MgSe$_{8}$Zn$_{7}$ (F$\bar{4}$3m), Te$_{Se}$ center, ordered-alloy host, Wyckoff position 16e, coordinated by 4 Zn atoms (mean bond length 2.47 Å) by DD-RSH-CAM -> stable dopant charge state q (the only one) 0.00 e
clean wurtzite ZnO(10$\bar{1}$0), Cl atom (in Cl2Ti; bonded to Ti, and to 2 Zn of the surface) of the adsorbed product of the step TiCl3* → TiCl2* + Cl* (earlier: TiCl4 dissociates at its bond to Cl), 0.75 nm⁻² coverage by r²SCAN+rVV10 (remark: the product may have lower forms) -> length of the Cl–Ti bond 2.87 Å, closest Cl–Zn contact distance to the surface 2.29 Å, Cl-Zn bond length to surface (max) 2.48 Å, vertical distance above the highest heavy atom of the adsorbate-free surface 2.0 Å
reaction Al(N(CH3)2)Cl2* → AlCl2* + N(CH3)2* on Al/Cu-terminated η2-CuAl(001) (axes b < c < a) by rev-vdW-DF2 (remark: this method puts whole depositions too far uphill) -> surface reaction energy ΔE, each adsorbate in its own cell 0.62 eV
wurtzite BeO (P63mc), interstitial Ar by r²SCAN with HSE06 band edges (remark: the carriers may be the host's own; a lower state may be missing; the host's gap may be too narrow) -> ε(0/2−) − E$_{v}$ 8.09 eV, E$_{c}$ − ε(0/2−) 1.47 eV
polar Pca2₁ Hf$_{0.5}$Zr$_{0.5}$O$_{2}$ containing Sr on 3.12% of cation sites together with compensating O-site vacancies on 1.56% of O sites, (111) thin film, -2% epitaxial strain, one Zr$_{16}$Hf$_{15}$SrO$_{63}$ SQS supercell, lowest unconstrained path found for ferroelectric switching of 32 f.u. by r2SCAN meta-GGA (remark: not checked against measurements) -> transition-state energy for polarization switching, relative to the initial polar state 29.2 meV per formula unit
tungsten diffusing along a symmetric Σ3 (112)[1$\bar{1}$0] tilt grain boundary in BCC molybdenum by DFT (PBEsol) (remark: the same calculation in r2SCAN missed its lab check) -> E(substitutional W) − E(most stable W state there) 0.00 eV, excess energy of the W_Mo–V_Mo defect complex over the most favorable W state there 2.68 eV
In2O3 (Ia-3) with Se on 4.17% of the O sites (1.9×10²¹ cm⁻³), periodic array of neutral dopants, at the undoped r2SCAN lattice, no spin-orbit coupling by TASK on r²SCAN geometries (remark: the same calculation in HSE06 missed its lab check; other states lie between the host-like edges) -> calculated Δ(E$_{C}$ − E$_{V}$) on doping for the host-like band edges 0.195 eV
an extra Ga atom in amorphous Ta2O5, charge +1, mean over cells' lowest sites by r2SCAN meta-GGA (remark: a learned potential made the glass) -> net atomic charge of Ga from Bader analysis 0.94 e, total magnetic moment 0.0 Bohr magnetons
the reaction CH3OH* → CH2OH* + H* on Ru(10-15) precovered with 1.2 dmpd per nm², 1.69 nm² cell, dmpd: 2,4-dimethylpentadienyl by r²SCAN+rVV10//rev-vdW-DF2 (remark: the same calculation in rev-vdW-DF2 missed its lab check on clean surfaces' barriers; the clean surface's cell may differ in width) -> ΔE$_{TS}$ relative to the clean surface (gas-phase reference for both) 0.27 eV
gas-phase ligand-exchange reaction WO$_{2}$Cl$_{2}$ + SiF$_{4}$ → WO$_{2}$ClF + SiClF$_{3}$ by r²SCAN-D4//ωB97X-D3(BJ) (remark: not checked against measurements) -> 298 K activation enthalpy for the singlet channel measured from the separated-reactant asymptote 97.3 kJ mol⁻¹
amorphous oxide with a metal composition of In:Ga:Zn = 2:3:1, Ga atom (bonded to 4 O; 3.59 Å from the defect) at an O vacancy holding one H (charge -1; as H on metal; the missing O was bonded to 2 In and 2 Ga; nearest metals In at 1.6 Å, In at 2.1 Å, Ga at 2.2 Å, Ga at 2.3 Å and Zn at 3.4 Å) by HSE06 on r²SCAN geometries (remark: such values missed their lab check; a learned potential made the glass; metals trap two of the electrons, and in HSE06 such forms are almost never as stable as charge +1) -> quadrupole interaction constant C_Q of the ⁷¹Ga nucleus 13.9 MHz
polar orthorhombic (Pca21) ZrO$_{2}$ with Al on 6.25% of the cation sites and compensating vacancies on 1.56% of the O sites, with the dopants filling adjacent cation planes in turn, normal to the polar phase's b axis, stress-free Zr$_{30}$Al$_{2}$O$_{63}$ supercell, uniform polarization switching through the Pbcm phase, oxygen passing through the cation planes by HSE06 on r²SCAN+rVV10 geometries -> calculated bandgap energy (at the transition state) 4.82 eV
the aqueous reaction Si(OH)(NH2)3 + H2O2 → NH3 + Si(OH)(NH2)2(OOH), undissociated molecules at 1 mol/L in pure water, no explicit solvent by PBE0-D3(BJ)/SMD//B3LYP-D4 (remark: checked against only a few measurements) -> ΔG of reaction (25 °C) -29.0 kJ mol⁻¹
alpha-quartz GeO$_{2}$ (P3$_{1}$21), H$_{i}$-V$_{Ge}$ complex, charge -1, C1 symmetry, atom: the defect's O, with 1 O and 1 Ge as neighbours by r2SCAN meta-GGA -> largest wavenumber from the one-atom partial Hessian (rest of the lattice frozen) 703 1/cm, Einstein-oscillator wavenumber ν̃_E for one atom vibrating along its second-stiffest axis in an otherwise rigid lattice 560 1/cm, lowest vibrational wavenumber from the single-atom partial Hessian (all other atoms frozen) 168 1/cm
cubic SiC (3C, F-43m) with 3.12% of the carbon atoms replaced by titanium (1.5×10²¹ cm⁻³), periodic impurity array (q = 0), undoped r2SCAN latt. params., site sym. 3m, w/o SOC by HSE06 on r²SCAN geometries (remark: not checked against measurements) -> E$_{V}$(doped) − E$_{V}$(undoped) with the host cores aligned -0.250 eV, retained spectral weight at the valence band maximum (VBM) 76 %, Ti share of the VB edge 4.3 %
ferroelectric LiO$_{3}$Ta (R3c), Au$_{Li}$ center by r2SCAN meta-GGA (remark: this charge state isn't settled) -> net atomic charge of Au from Bader analysis, defect charge state +2 1.20 e
gaseous MoF5, name: molybdenum pentafluoride by binary-encounter-Bethe (BEB) theory on G0W0 levels//ωB97X-D3(BJ) (remark: not checked against measurements) -> total ionization cross section at an incident electron energy of 12 eV 0.0444 Å², total ionization cross section at an incident electron energy of 15 eV 0.139 Å², total ionization cross section at an incident electron energy of 20 eV 1.40 Å², total ionization cross section at an incident electron energy of 30 eV 4.40 Å², total ionization cross section at an incident electron energy of 50 eV 7.64 Å², total ionization cross section at an incident electron energy of 70 eV 9.12 Å²
reaction Si(OH)$_{3}$-OSn(OH)$_{3}$ + H$_{3}$PO$_{4}$ (aqueous Si–O cleavage, Sn silicate cluster model), associative attack at 1 molar etchant, with 3 more water molecules included explicitly by r²SCAN-D4/SMD//B3LYP-D4 (remark: this method missed its lab check; includes the metal's uptake of water; the metal may hold too few waters; forms with a further bridge, which can be much lower, were left out) -> Gibbs energy change ΔG for forming the prereaction complex from the separated reactants at 25 °C -59.3 kJ mol⁻¹, free-energy difference at 25 °C (first intermediate, an adduct, minus separated reactants) -29.3 kJ mol⁻¹, Gibbs free energy of the third intermediate (adduct) relative to the separated reactants at 25 °C -16.3 kJ mol⁻¹
gas-phase ligand-exchange reaction Co(CH$_{2}$CHCH$_{2}$)(CO)$_{3}$ + Al(C$_{2}$H$_{5}$)$_{3}$ → Co(C$_{2}$H$_{5}$)(CO)$_{3}$ + Al(CH$_{2}$CHCH$_{2}$)(C$_{2}$H$_{5}$)$_{2}$ by transition-state theory with Eckart tunneling on r²SCAN-D4//ωB97X-D3(BJ) (remark: not checked against measurements; a lower saddle may exist) -> log₁₀ of the second-order rate constant (cm³ molecule⁻¹ s⁻¹) in the infinite-pressure limit at 100 °C -26.3, log₁₀ of the second-order rate constant (cm³ molecule⁻¹ s⁻¹) in the infinite-pressure limit at 200 °C -24.2, log₁₀ of the second-order rate constant (cm³ molecule⁻¹ s⁻¹) in the infinite-pressure limit at 300 °C -22.8, log₁₀ of the second-order rate constant (cm³ molecule⁻¹ s⁻¹) in the infinite-pressure limit at 400 °C -21.8
the reaction Si2H6* → 2 SiH3* on Ni-terminated δ-Ni2Si(100) (axes b < a < c) precovered with 13.4 Si per nm², 1.05 nm² cell by harmonic transition-state theory on r²SCAN+rVV10//rev-vdW-DF2 (remark: the same calculation in rev-vdW-DF2 missed its lab check on clean surfaces' barriers) -> log10(k$_{1}$/s⁻¹), forward step, T = 200 °C -1.1, log10(k$_{1}$/s⁻¹), forward step, T = 300 °C 1.2, log10(k$_{1}$/s⁻¹), forward step, T = 400 °C 2.8, log10 of the reactive sticking probability at 300 °C -10.4
gaseous V(NtBu)H3, name: (tert-butylimido)trihydridovanadium by binary-encounter-Bethe (BEB) theory on G0W0 levels//ωB97X-D3(BJ) (remark: not checked against measurements) -> total electron-impact ionization cross section at the peak 18.8 Å², electron energy at the peak of the ionisation cross section 75 eV
β-Si$_{3}$N$_{4}$ (0001) with surface densities of 6.0 nm⁻² for NH$_{2}$ and 6.0 nm⁻² for NH, C atom (in a molecule with no bond to the surface; bonded to H, C and 2 Co) of intact adsorbed dicobalt hexacarbonyl tert-butylacetylene, 0.67 nm⁻² coverage by r²SCAN ΔSCF on r²SCAN+rVV10 geometries (remark: not checked against measurements; less sure, as electrons probably drifted into a level that the hole pulls down) -> core-level C 1s binding-energy shift (relative to C bonded to H, C and 2 Co in gaseous CCTBA) -1.14 eV, final-state (screening) part of the C 1s shift (relative to C bonded to H, C and 2 Co in gaseous CCTBA) -0.80 eV
MgO, As$_{i}$ center, in the q = -1 charge state by DFT (PBEsol) -> minimum arsenic–oxygen separation r$_{min}$ 1.80 Å, spring constant for stretching between arsenic and the closest oxygen atom 24.6 eV/Å², shortest As–Mg distance around As (×3) 2.24 Å, k$_{stretch}$(As–Mg) for the 3 nearest Mg atoms 14.2 eV/Å²
the reaction Ir(CH2CH)(acac)* → Ir(acac)* + CH2CH* on Ir(100), acac: acetylacetonate by rev-vdW-DF2 (remark: this method missed its lab check) -> transition-state energy relative to the adsorbed reactant 0.72 eV